First-principles data

At the DFT (r2SCAN) level, the (010) facet of B2CaRh2 (Fddd, no. 70) (B termination above CaRh2) shows an outer atoms move out from slab middle (B) of -0.26 Å. According to r2SCAN+rVV10, the (101) facet of RhTe2Y6 (Pnma, no. 62) (Y termination above 2 Y) has an outer atoms move out from slab middle (Y) of -0.09 Å. At the DFT (r2SCAN) level, the (101) facet of AlY2 (Pnma, no. 62) (Al termination above Y and 2 Y) shows an outer atoms move out from slab middle (Al) of -0.45 Å. At the DFT (r2SCAN) level, the (001) facet of L10 PdZn (a half layer of Zn termination above Pd) shows an outer atoms move out from slab middle (Zn) of -0.28 Å. According to DFT (r2SCAN), the (100) facet of double perovskite Ba2MoO6Zn (a half layer of Ba termination above O) has an outer atoms move out from slab middle (Ba) of -0.28 Å. According to DFT (r2SCAN), the (111) facet of full-Heusler AlCo2Mn (a half layer of Mn termination above Co) has an outer atoms move out from slab middle (Mn) of -0.03 Å. At the DFT (r2SCAN) level, the (011) facet of Al4OSi6Sr10 (Immm, no. 71) (a half layer of SrO termination above Si) shows an outer atoms move out from slab middle (Sr) of 0.05 Å and an outer atoms move out from slab middle (O) of -0.45 Å. According to r2SCAN+rVV10, the (011) facet of CHKN2 (P212121, no. 19) (H termination above H and N) has an outer atoms move out from slab middle (H) of 0.26 Å. At the DFT (r2SCAN) level, the (110) surface of TiAu2Zn (Fm-3m) (ending in TiAu2Zn over TiAu2Zn) shows an outer atoms move out from slab middle (Ti) of -0.04 Å, an outer atoms move out from slab middle (Au) of -0.03 Å and an outer atoms move out from slab middle (Zn) of -0.10 Å. At the DFT (r2SCAN) level, the (10-10) surface of YScZn2Sn2 (P63/mmc) (ending in 0.5 Sc (out of YSc) over Zn (out of ZnSn), Sn (out of ZnSn), YSc0.5 (out of YSc) and ZnSn) shows an outer atoms move out from slab middle (Sc) of -0.42 Å. At the DFT (r2SCAN) level, the (001) facet of Ag2Ca (Imma, no. 74) (2 Ag termination above Ca) shows an outer atoms move out from slab middle (Ag) of -0.02 Å. According to DFT (r2SCAN), the (101) facet of Ba2BiCoO6 (I4/mmm, no. 139) (a half layer of Bi termination above BaO2) has an outer atoms move out from slab middle (Bi) of -0.02 Å. According to DFT (r2SCAN), the (111) facet of cubic CTa (a half layer of Ta termination above C) has an outer atoms move out from slab middle (Ta) of -0.28 Å. According to DFT (r2SCAN), the (001) facet of Lu2O4 (C2/m, no. 12) (O termination above Lu) has an outer atoms move out from slab middle (O) of 0.03 Å. At the DFT (r2SCAN) level, the (10-10) facet of GaLaZn (P63/mmc, no. 194) (a half layer of La termination above ZnGa) shows an outer atoms move out from slab middle (La) of -0.04 Å. At the DFT (r2SCAN) level, the (10-10) facet of AlAuS2 (P63/mmc, no. 194) (AuS2 termination above 2 Al) shows an outer atoms move out from slab middle (Au) of -0.14 Å and an outer atoms move out from slab middle (S) of 0.05 Å. At the DFT (r2SCAN) level, the (121) surface of Sc3Cu4Ge4 (Immm) (ending in Cu over Ge) shows an outer atoms move out from slab middle (Cu) of -0.23 Å. According to DFT (r2SCAN), the (10-1) surface of Ca2NiZn (P21/m) (ending in 2 Ca over Zn) has an outer atoms move out from slab middle (Ca) of -0.02 Å. At the DFT (r2SCAN) level, the (10-10) facet of TiZn2 Laves phase (a half layer of Zn termination above 2 Zn and Ti2Zn) shows an outer atoms move out from slab middle (Zn) of -0.28 Å. According to r2SCAN+U, the (011) facet of Ba2CrO4 (P21/c, no. 14) (O termination above O and Ba) has an outer atoms move out from slab middle (O) of -0.19 Å. According to DFT (r2SCAN), the (001) facet of Ir2Si2Tb (I4/mmm, no. 139) (a half layer of Tb termination above Si) has an outer atoms move out from slab middle (Tb) of -0.35 Å. According to DFT (r2SCAN), the (101) facet of CuFSeSr (P4/nmm, no. 129) (Sr termination above CuF) has an outer atoms move out from slab middle (Sr) of -0.21 Å. According to DFT (r2SCAN), the (001) surface of BaCu8P4 (I4/m) (ending in BaCu8P4 over BaCu8P4) has an outer atoms move out from slab middle (P) of 0.12 Å and an outer atoms move out from slab middle (Ba) of -0.02 Å. According to r2SCAN+rVV10, the (010) surface of K2S3 (Cmc21) (ending in S over 2 S) has an outer atoms move out from slab middle (S) of 0.02 Å.